DFT results

r2SCAN molecular dynamics predicts that the recoil ejection of AlF from the surface of initially bare Al(110), then modified (added F: 8.9 per nm²) (kick along the outward normal to the group AlF as a whole with ligands that it shared with its neighbours, which has 7 Al-Al and 1 F-Al bonds to the surface and whose Al lies 4.31 Å below the highest atom, 0.90 nm² cell at 0 K, one trajectory after a recoil of 6.032 eV) has a kinetic energy of the AlF along the normal (at 592.42 fs) of 0.61 eV and a kinetic energy of the AlF along the normal (at 621.84 fs) of 0.61 eV.